According to rev-vdW-DF2, MoO dissociation (MoO* → Mo* + O*) on Mo₃Si(110), Si terminated, at an Si precoverage of 14.8 per nm² (slab area 1.35 × 10⁻¹⁴ cm² per cell) (remark: the layer has a lower arrangement that the search missed; the barrier may be too high, as the path starts above the reactants' lowest state; the saddle has no imaginary mode on a rigid slab; a lower path, on which other bonds change too, may exist) has a length of the breaking Mo-O bond in the transition state of 2.63 angstrom, a net adsorbate charge at the transition state from Bader analysis of -1.40 e and a ZPE(TS) − ZPE(reactant state) of -0.02 eV.